DFT results

Compound  Space group  Case  Theory  N(E) within ~0.4 eV of EF [states/eV per atom]
Ti2AlInN  P2/m  1 + 1 superlattice  DFT (PBEsol)  0.521